Calculated properties

compound; symmetry; system; method; change in volume [%]
SrSc₂SnO₆; R32; external pressure of 8 GPa; PBE; -5.989
Lu₂Bi₂AsCl; P3m1; external pressure of 1 GPa; r²SCAN+D3(BJ); -2.841
InTaSe₄; P6̄m2; external pressure of 1 GPa; r²SCAN+D3(BJ); -2.819
TaNb₂N₃; P3̄m1; external pressure of 5 GPa; r²SCAN; -1.465
In₄Ga₂PAs₅; P3m1; external pressure of 1.5 GPa; PBEsol; -2.280
Nb₂S₅; I4/mmm; external pressure of 2 GPa; PBEsol; -3.695
Ga2TeSe; P3m1; at 2 GPa; r²SCAN+D3(BJ); -5.925
In₅P₄As; I4̄; external pressure of 6 GPa; PBE; -8.084